Simulation summary

C6H9ClCuN2O4 (P-1) | r2SCAN+rVV10 | DOS effective mass md* of the conduction band 24 mₑ | effective density of states at the conduction band edge at 300 K 3e+21 cm^-3 | energy distance to the next-lowest conduction band with the same spin orientation 0.63 eV | hole mass 4.3 mₑ | density of states effective mass of holes 6.5 mₑ | NV (300 K) 4.1e+20 cm^-3
LiPaF6 (R-3) | r2SCAN meta-GGA | mh (∥ ab) 3.3 mₑ | mh* along c 2.3 mₑ
FePdAu (I4mm) | r2SCAN meta-GGA | interband imaginary permittivity ε″ at 0.5 eV 72 | interband imaginary permittivity ε″ at 0.75 eV 48 | interband imaginary permittivity ε″ at 1 eV 30 | interband imaginary permittivity ε″ at 1.25 eV 24 | interband imaginary permittivity ε″ at 1.5 eV 20 | interband imaginary permittivity ε″ at 2 eV 16
PrDyS3 (Pnma) | HSE06 hybrid DFT (remark: 4f levels left out) | computed band gap Eg 1.49 eV
cubic perovskite BaNbO3 (Pm-3m) | r2SCAN meta-GGA (remark: metallic, and in good metals electrons carry most of the heat) | κe (Wiedemann–Franz, 300 K) 74 W/m-K | Pugh's ductility index (B/G) 1.87 | longitudinal elastic wave velocity (vl) 6.88 km/s | shear wave velocity 3.85 km/s | average speed of sound 4.28 km/s | characteristic Debye temperature Θ 532 K | theoretical minimum κL 1.4 W/m-K
La(OH)Se (P21/m) | r2SCAN meta-GGA | splitting of the top two valence bands 0.00 eV
Ti2Ga3Al4 (C2/m) | r2SCAN meta-GGA | mean net atomic charge of Ti from Bader analysis 1.04 e | mean net atomic charge of Ga from Bader analysis -0.81 e | mean net atomic charge of Al from Bader analysis 0.09 e
LaNi3Au2 (P6/mmm) | r2SCAN meta-GGA | Ni local moment 0.10 Bohr magnetons
Ba5Ge2Te2 (Cmce) | r2SCAN+SOC | valence-band spin-splitting energy 0.00 meV | VB spin-splitting coefficient α 0.00 eV Å | spin splitting ΔCB 0.00 meV | conduction-band spin-splitting coefficient α 0.00 eV Å
HfZrCuGe4 (Cmcm) | r2SCAN meta-GGA | ρλ figure of merit along the worst transport axis 49.7 ×10⁻¹⁶ Ω m²
ScPdAl (P-62m) | r2SCAN meta-GGA | Vzz(Sc) 1.43 ×10²¹ V/m² | Sc-site field-gradient asymmetry parameter 0.61 | magnitude of e²qQ/h at the Sc site 7.63 MHz | highest NQR transition frequency for Sc 1.57 MHz | Vzz(Al) 1.21 ×10²¹ V/m² | Al-site field-gradient asymmetry parameter 0.37
MgCdSe2 (Cm) | HSE06 hybrid DFT | computed band gap Eg 2.52 eV